{"formula": "Sc5Ge2.25Sn0.75", "sg": "P6_3/mcm", "case": "randomly mixed alloy", "xc": "r2SCAN", "mixing energy [meV/atom]": 14.3, "interaction parameter [eV per shared site]": 0.204, "density [g/cm³]": 4.73, "volume above Vegard's law [%]": 0.2}